Simulation summary

Calculations on a Zn atom (bonded to 4 O; 2.91 Å from the defect) at interstitial H (charge -1; as H on metal; nearest metals Zn at 1.6 Å, Zn at 1.7 Å, Zn at 2.9 Å, Zn at 3.1 Å and In at 3.3 Å) in InGaZnO4 (amorphous, low density, 5.53 g/cm³) with LAK on r2SCAN geometries (remark: such values missed their lab check; a learned potential made the glass; usually not the lowest form at this charge) yield a ⁶⁷Zn NMR quadrupolar coupling parameter C_Q of 23.0 MHz.